Simulation summary

PBE predicts that Al1 Mn6 Si1 [Pm-3, #200] (in the unit cell of Mo6AlSi) has a magnetization M of 2.42 μB/atom.
r2SCAN gives B1 Ca1 Mn1 O4 [Ccc2, #37] a magnetization M of 0.57 μB/atom.
PBE predicts that Se1 Te3 V1 W1 [P3m1, #156] has a magnetization M of 0.14 μB/atom.
LDA predicts that Hf1 Se4 V1 [P-3m1, #164] has a magnetization M of 0.17 μB/atom.
PBEsol gives Ba1 Hf1 Mn2 O6 [R3, #146] a magnetization M of 0.20 μB/atom.
PBEsol gives Co3 Fe4 Pt1 [Cmmm, #65] (uniaxial [010] strain of -1%) a magnetization M of 2.00 μB/atom.
LDA gives Cr1 N2 Ta1 [R-3m, #166] a magnetization M of 0.40 μB/atom.
PBE predicts that Fe1 Ir1 Li2 O4 [R-3m, #166] (at p = 3 GPa) (remark: doubtful: the run may have ended in a false, metastable or unconverged electronic or spin state) has a magnetization M of 0.26 μB/atom.
rSCAN predicts that C1 N1 Ti1 W1 [P3m1, #156] has a magnetization M of 0.24 μB/atom.
PBEsol gives VF2 [P42/mnm] (-0.5% biaxial strain in the (001) plane) a magnetization M of 1.00 μB/atom.
SCAN predicts that antiperovskite Co3SnC (FM state) has a magnetization M of 0.59 μB/atom.
PBE gives Fe3 Mn2 Ni5 [P2/m, #10] ((001) in-plane biaxial strain of +3%) a magnetization M of 1.88 μB/atom.